Within r2SCAN+rVV10, aluminum replacing zinc (AlZn) (12-fold site) in monoclinic Zn$_{3}$Cu$_{2}$Sc$_{2}$ (C2/m, No. 12) (1 in 12) is found to have a N(E) within ~0.4 eV of E$_{F}$ of 0.561 states/eV per atom.

The (010) surface of InGaAl3Sb5 (Cm) (8.8 Å film) was studied in HSE06, where its mean nearest-neighbour distance equals 2.672 Å, its film thickness t from the outermost nuclear positions equals 7.310 Å and its shortest interatomic contact equals 2.638 Å.

Li substituting for Zn in Zr5ZnSb3 (P63/mcm) (1 in 4) was studied in PET-OMat-S (machine-learned potential), where its substitutional energy equals 0.9 eV.

Within HSE06, an orthorhombic BiSnAu$_{2}$(100) slab (Pmmn, No. 59) (4.4 Å film) (remark: doubtful: it includes the strain energy of another functional's geometry) is found to have a surface formation energy of 0.5 J/m^2.

Sodium replacing gallium (NaGa) in cubic gallium phosphide (25% Na) was studied in mBJ, where its computed widest band gap in the vicinity of the Fermi level equals 1.554 eV and its computed HOMO-LUMO energy gap ΔE$_{HL}$ equals 1.554 eV. When undoped GaP (zincblende, F-43m) is measured, the band gap is 2.25 eV (300 K).

The (100) surface of La3Zn2Ga (Cmmm) (10.5 Å film) was studied in mBEEF, where its work function Φ equals 2.9 eV.

Y substituting for Ca (7-fold site) in CaGe2 (P-3m1) (1 in 12) was studied in PET-OMat-S (machine-learned potential), where its substitutional energy equals 0.0 eV.

a CrB-type vanadium monoboride(100) slab (4.5 Å film) was studied in GGA-PBEsol, where its work function Φ equals 4.2 eV.

Within HSE06, a neutral vacant chlorine site (VCl) in orthorhombic AgRb$_{2}$Br$_{3}$Cl (Amm2, No. 38) (28-atom cell) is found to have a N(E) within ~0.4 eV of E$_{F}$ of 0.286 states/eV per atom.

Within SevenNet-l3i5 (machine-learned potential), hexagonal ZnCuLa$_{2}$Si$_{2}$ (P$\bar{6}$m2, No. 187) is found to have a VRH shear modulus G of 30.96 GPa, a Hill Young's modulus E$_{H}$ of 81.62 GPa, an elastic constant C$_{11}$ of 128.8 GPa, an elastic constant C$_{12}$ of 58.41 GPa, an elastic constant C$_{13}$ of 55.93 GPa and an elastic constant C$_{33}$ of 87.91 GPa.

The (100) surface of Ta4Pt (I4/m) (10.6 Å film) was studied in LDA (remark: doubtful: it includes the strain energy of another functional's geometry), where its surface formation energy equals 2.8 J/m^2.

A neutral Co-on-La antisite in La2CoNiN (P4/mmm) (30-atom cell, from the pure elements) was studied in MACE-MPA-0 (machine-learned potential) (remark: doubtful: the cell's symmetry or starting geometry may have kept it from a lower structure), where its ΔE$_{f}$ equals 3.6 eV.

Neutral germanium on the silicon site (GeSi) (site 2 of 3) in monoclinic Ni$_{2}$Co$_{2}$Si$_{3}$Ge$_{5}$ (Cm, No. 8) (36-atom cell, from the pure elements) was studied in r2SCAN+rVV10 (remark: doubtful: it includes the strain energy of another functional's geometry), where its ΔE$_{f}$ equals 0.2 eV.

Within r²SCAN, orthorhombic GaIn$_{4}$P$_{3}$Sb$_{2}$ (Imm2, No. 44) is found to have a V/N of 28 Å^3/atom.

Within GGA-PBEsol, antimony replacing vanadium (Sb$_{V}$) in D022 Pt$_{3}$V (1 in 8) is found to have a N(E) within ~0.4 eV of E$_{F}$ of 0.889 states/eV per atom, a spin polarization ratio near the Fermi energy of 15.29 %, a net spin magnetization integrated over the cell of 3.519 μB and a largest local spin magnetic moment μ$_{spin}$ of 0.893 μB.

Within r²SCAN, cubic IrZrScMg (F$\bar{4}$3m, No. 216) is found to have an a-axis lattice constant of 6.699 Å.

tetragonal Fe$_{3}$Ta$_{2}$Ti (P4/mmm, No. 123) was studied in GGA-PBEsol, where its N(E) within ~0.4 eV of E$_{F}$ equals 0.800 states/eV per atom, its spin polarization ratio near the Fermi energy equals 53.07 % and its largest local spin magnetic moment μ$_{spin}$ equals 1.050 μB.

Within HISS, a neutral vacant zinc site (VZn) (12-fold site) in orthorhombic Zn$_{3}$Ir$_{3}$Mg$_{2}$ (Amm2, No. 38) (24-atom cell) is found to have a N(E) within ~0.4 eV of E$_{F}$ of 0.430 states/eV per atom.

rhombohedral RuFe$_{11}$Si$_{2}$ (R3m, No. 160) (far pair) was studied in r²SCAN, where its a-axis lattice constant equals 8.097 Å, its lattice parameter c equals 17.36 Å and its shortest Ru–Ru distance equals 4.745 Å.

Within r²SCAN, the (010) surface of Ni2GaS3 (Cc) (10.8 Å film) is found to have a computed energy band gap of 0.0 eV.

monoclinic W$_{4}$S$_{7}$Te (Pm, No. 6) was studied in rVV10, where its computed widest band gap in the vicinity of the Fermi level equals 0.786 eV and its computed HOMO-LUMO energy gap ΔE$_{HL}$ equals 0.786 eV.

Within r²SCAN, Ag substituting for Mg in MgZrRh (P4/nmm) (1 in 18) is found to have a substitutional energy of 0.5 eV.

Within HSE03, Y2Au2Sn (P42/mnm) is found to have a computed energy band gap of 0.0 eV.

A (100) slab of orthorhombic bismuth oxysulfide (Bi$_{2}$O$_{2}$S) (Pnnm, No. 58) (3.8 Å film) was studied in GGA-PBEsol, where its conduction band minimum below the vacuum level equals 3.4 eV.

Within r²SCAN, Ga substituting for Ta in TaSi4C5 (P3m1) (1 in 4) is found to have an a-axis lattice constant of 3.119 Å, a lattice parameter c of 13.07 Å, a ⟨d$_{NN}$⟩ (dopant site, 4-fold coordination) of 2.029 Å and an atomic volume change ΔΩ/Ω$_{0}$ of -0.921 %.

a monoclinic LiPoO$_{2}$Br(010) slab (P2$_{1}$/m, No. 11) (6.1 Å film) was studied in HSEsol, where its computed energy band gap equals 3.8 eV.

Hafnium replacing tungsten (HfW) (site 2 of 3) in tetragonal W$_{7}$Ti (P$\bar{4}$m2, No. 115) (1 in 28) was studied in HSE12s, where its N(E) within ~0.4 eV of E$_{F}$ equals 0.569 states/eV per atom.

Within r2SCAN+D3(BJ)-ATM+SOC, a cubic AuBa$_{2}$P(110) slab (Fm$\bar{3}$m, No. 225) (13.8 Å film) is found to have a conduction band minimum below the vacuum level of 2.3 eV.

Within GGA-PBEsol, a neutral carbon interstitial defect (C$_{i}$) in triclinic MoTa$_{7}$ (P$\bar{1}$, No. 2) (32-atom cell) is found to have a N(E) within ~0.4 eV of E$_{F}$ of 1.033 states/eV per atom.

Neutral indium on the gallium site (InGa) (next to 4 Sb) in tetragonal Ga$_{3}$InP$_{2}$Sb$_{2}$ (P$\bar{4}$m2, No. 115) (32-atom cell) was studied in GGA-PBEsol, where its computed HOMO-LUMO energy gap ΔE$_{HL}$ equals 0.000 eV.

a tetragonal PtZr$_{2}$Mg(110) slab (P4mm, No. 99) (4.7 Å film) was studied in r2SCAN+SOC, where its N(E) within ~0.2 eV of E$_{F}$ equals 0.986 states/eV per atom.

The (11-20) surface of AuInBi (P63mc) (9.0 Å film) was studied in rMS-RPBEl (remark: doubtful: it includes the strain energy of another functional's geometry), where its surface formation energy equals 0.3 J/m^2.